DFT results

1. pristine GaN (101̄0) facet, Cl atom (bonded to N of the surface) of reacted Cl2 (split into Cl (on N) and Cl (on Ga)), coverage 1.01 per nm²: r2SCAN ΔSCF on r2SCAN+rVV10 geometries (remark: its lab check passed, but had no case like this; other products may be lower; less sure, as electrons probably drifted into a level that the hole pulls down) core-level Cl 2p3/2 binding energy (from the vacuum level of the adsorbate-free surface, calibrated to one measured line) 205.09 eV